Within r²SCAN+rVV10, a nanosheet of tungsten disulfide (double layer, 180° relative rotation, S facing a hollow of the other layer) is found to have an electron affinity χ of 3.9 eV.
Pb2HfZrO6 (P4mm) (1 + 1 superlattice) was studied in r2SCAN, where its hole effective mass (harmonic mean over directions) equals 0.597 m_e.